First-principles data

According to r²SCAN+rVV10, SrPb2As2 (space group R-3m) has an ε_1 at 633 nm of 20 and an imaginary part of the dielectric constant at a wavelength of 633 nm of 9.3.

According to r2SCAN meta-GGA, FeRhPd6 (space group P4/mmm) has an ε_1 at 633 nm of -15 and an imaginary part of the dielectric constant at a wavelength of 633 nm of 28.

According to r2SCAN meta-GGA, Sr3Cu4Au2 (space group C2/m) has an ε_1 at 633 nm of -4.3 and an imaginary part of the dielectric constant at a wavelength of 633 nm of 11.

According to r2SCAN meta-GGA, Sr2NiRhSn4 (space group Amm2) has an ε_1 at 633 nm of 2.1 and an imaginary part of the dielectric constant at a wavelength of 633 nm of 11.